Computed values

Q: What does HSE06+D3(BJ)//r²SCAN+rVV10 give for a single Ag adatom on Si(111), with one Cl on each top Si atom (remark: the same calculation in r2SCAN+rVV10 missed its lab check on metal adatoms; the program warned about an electronic state)?
A: The energy of adsorption from the free atom (negative for stable adsorption) is -0.980 eV.

Q: What does LAK on r²SCAN geometries give for an O atom (bonded to 1 Ga and 2 Zn at 1.84 to 1.94 Å) in amorphous Ga-Zn-O with Ga:Zn = 1:1 (pristine structure from quench run 8) (remark: such values missed their lab check; a learned potential made the glass)?
A: The electric quadrupole coupling constant C_Q of the O-17 nucleus is 3.81 MHz.

Task: estimate the LAK on r²SCAN geometries result for an O atom (bonded to 4 Zn; 3.07 Å from the defect) (the lower in coupling of 2 such) at interstitial H (charge -1; as H on metal; nearest metals Zn at 1.6 Å, Zn at 1.7 Å, Zn at 2.8 Å, Zn at 3.1 Å and Zn at 3.2 Å) in amorphous Ga-Zn-O with Ga:Zn = 1:5 (remark: such values missed their lab check; a learned potential made the glass; usually not the lowest form at this charge; includes a lasting rearrangement of the glass).
Answer: electric quadrupole coupling constant C_Q of the O-17 nucleus -1.62 MHz

Q: What does rev-vdW-DF2 give for Ir(CH2CHCHCH2)Cp adsorbed on Ir(100)?
A: The shortest adsorbate-to-substrate C–Ir bond distance is 2.16 Å, the maximum Ir–C bond distance in the adsorbate is 2.47 Å and the longest C-C bond length in the adsorbate is 1.51 Å.